Calculated properties

tetragonal La2Ni2In(100) slab [P4/mbm], 7.5 Å film by r2SCAN → surface formation energy 1.11 J/m2
EuNiGe3 [I4mm], (100) surface, 6.4 Å film by HSE06 (remark: doubtful: it includes the strain energy of another functional's geometry) → surface formation energy 0.87 J/m2
tetragonal WZnAl2(100) slab [I-4m2], 7.4 Å film by r2SCAN → surface formation energy 2.39 J/m2
tetragonal ordered In0.2Ga0.8P(100) slab [I-4m2], 3.9 Å film by r2SCAN → surface formation energy 0.68 J/m2
hexagonal Mg2Tl(10-10) slab [P-62m], 21.1 Å film by CHGNet 0.3.0 (machine-learned potential) → surface formation energy 0.25 J/m2
tetragonal ordered Mg0.2Zn0.8Se(100) slab [I-4], 18.0 Å film by PBEsol → surface formation energy 0.77 J/m2
orthorhombic FeCoNi(001) slab [Pnma], 7.4 Å film by MEAM (force field) → surface formation energy 2.31 J/m2
tetragonal V8Ir(100) slab [I4/mmm], 13.3 Å film by HSE06 (remark: doubtful: it includes the strain energy of another functional's geometry) → surface formation energy 3.15 J/m2